dissociative ionization of gas-phase VO2 by electron impact to give VO⁺ + O + 2e⁻; r2SCAN-D4//ωB97X-D3(BJ) (remark: not checked against measurements); reaction threshold energy from thermochemistry at 0 K: 13.41 eV